Computed values

PtFeO<sub>2</sub>, (11-20) slab, around 8 Å in thickness, indices relative to the ordered structure's axes, outermost Fe exchanged for Ni | DFT-HSE06 (remark: doubtful: the cells may be in different spin or electronic states, so their differences needn't come from the stated change) | DOS within ~0.2 eV of E<sub>F</sub>: 0.101 states/eV per atom | spin polarization near E<sub>F</sub>: 48.05 %
NiCuTe(001) surface (space group P4/nmm), t<sub>film</sub> = 17.3 Å | SCAN+rVV10 | DOS within ~0.2 eV of E<sub>F</sub>: 0.526 states/eV per atom
Pt<sub>4</sub>NiAu(110) surface (space group P4/mmm), t<sub>film</sub> = 7.8 Å | HSEsol | DOS within ~0.2 eV of E<sub>F</sub>: 0.435 states/eV per atom | spin polarization near E<sub>F</sub>: -8.38 % | largest on-site spin moment: 1.413 Bohr magnetons
RhAgTe4 (space group P2/m), (100) surface, 15.4 Å film | MVS | DOS within ~0.2 eV of E<sub>F</sub>: 0.284 states/eV per atom
Sc2SbS (space group Pnma), (001) surface, 19.6 Å film | DFT-r2SCAN | DOS within ~0.2 eV of E<sub>F</sub>: 0.683 states/eV per atom
Zr<sub>2</sub>Ni<sub>2</sub>Ag(100) surface (space group P4/mbm), t<sub>film</sub> = 10.5 Å | r2SCAN+rVV10 (remark: doubtful: the average over energy may be far from the value at the Fermi level itself, and can even change the other way) | DOS within ~0.2 eV of E<sub>F</sub>: 0.695 states/eV per atom
Nb<sub>5</sub>Mo<sub>4</sub>Co(110) surface (space group P4/mmm), t<sub>film</sub> = 6.8 Å | DFT-r2SCAN | DOS within ~0.2 eV of E<sub>F</sub>: 0.985 states/eV per atom | spin polarization near E<sub>F</sub>: -4.26 % | largest on-site spin moment: 1.740 Bohr magnetons
Sc5Co2In4 (space group Pbam), (100) surface, 11.2 Å film | DFT-PBEsol | DOS within ~0.2 eV of E<sub>F</sub>: 0.709 states/eV per atom
ScPd<sub>6</sub>Sn<sub>2</sub> (space group P-62m) | DFT-PBEsol | DOS within ~0.2 eV of E<sub>F</sub>: 0.319 states/eV per atom | Voigt–Reuss–Hill shear modulus: 45.78 GPa | VRH Young's modulus: 124.7 GPa | C11: 240.5 GPa | C12: 132.3 GPa | C13: 118.8 GPa
PtAgCu5Al (space group R3m) | vdW-DF-C09 | DOS within ~0.2 eV of E<sub>F</sub>: 0.348 states/eV per atom
AmP (americium phosphide) (space group Fm-3m), (110) surface plane, t<sub>film</sub> = 11.9 Å | DFT-r2SCAN | DOS within ~0.2 eV of E<sub>F</sub>: 1.359 states/eV per atom | spin polarization near E<sub>F</sub>: 98.93 % | largest on-site spin moment: 6.439 Bohr magnetons
Y<sub>2</sub>ZrSb<sub>3</sub>(110) surface (space group I4/mmm), t<sub>film</sub> = 12.0 Å | DFT-PBEsol | DOS within ~0.2 eV of E<sub>F</sub>: 0.333 states/eV per atom
TaVWSi<sub>6</sub> (space group Fmm2) | r2SCAN+SOC | DOS within ~0.2 eV of E<sub>F</sub>: 0.282 states/eV per atom
TaNbWRu (space group F-43m), (110) surface, 6.7 Å film | WC (remark: doubtful) | DOS within ~0.2 eV of E<sub>F</sub>: 1.034 states/eV per atom
Nb (niobium), (001) slab, thickness: approx. 14 Å | DFT-HSE06 | DOS within ~0.2 eV of E<sub>F</sub>: 0.905 states/eV per atom
TaSnPt2Se8 (space group Pm), sheet, 2 layers | DFT-r2SCAN | DOS within ~0.2 eV of E<sub>F</sub>: 0.291 states/eV per atom